DFT results

1. BiTaO₂F₄ [No. 62]: DFT (r2SCAN) formation energy -2.87 eV/atom
2. SrAuSn₃ [No. 129]: DFT (r2SCAN) formation energy -0.41 eV/atom
3. LuPtSn [No. 189]: DFT (r2SCAN) formation energy -1.13 eV/atom
4. ZrIrBe [No. 62]: DFT (r2SCAN) formation energy -0.79 eV/atom
5. Ta₃Co₃Sb₄ [No. 220]: DFT (r2SCAN) formation energy -0.02 eV/atom
6. TcRuOs₇C [No. 156]: DFT (r2SCAN) formation energy 0.04 eV/atom
7. TlAcTe₂ [No. 123]: r²SCAN+rVV10 formation energy -1.21 eV/atom
8. Ba₂Cd [No. 139]: rev-vdW-DF2 formation energy -0.26 eV/atom